Calculated properties

crystal & functional & W$_{sep}$ [J/m²] & shortest interfacial contact distance [Å] & interface dipole potential [eV] \\
\hline
Mg$_{3}$Sb$_{2}$(10$\bar{1}$1) [P$\bar{3}$m1] covered by InSe(0001) [R3m] & r2SCAN+rVV10 & 0.288 & 2.88 & 0.203 \\